## Sb4Se3Te3, Si substituting for Sb (site 2 of 4) in a sheet, 1 in 8
LDA results
remark: doubtful: the moment doesn't fit the electron count, so bands are partly filled on this k-mesh
total magnetic moment per cell: 0.713 μ_B
maximum spin magnetic moment on a single atom: 0.164 μ_B

## BaMg<sub>2</sub>PtAu (space group I4mm), neutral Pt<sub>Au</sub>, calculated in a cell of 25 atoms
GGA-PBEsol results
DOS near E<sub>F</sub> (about ±0.4 eV): 0.404 states/eV per atom

## Ca2RuRh3Si4 (space group P-4m2), Ir substituting for Rh (site 2 of 3), 1 in 12
GGA-PBEsol results
substitutional energy: 0.12 eV

## Ti<sub>2</sub>VCN<sub>2</sub>(001) surface (space group I4/mmm), thickness t = 12.7 Å
GGA-PBEsol results
electron work function: 3.10 eV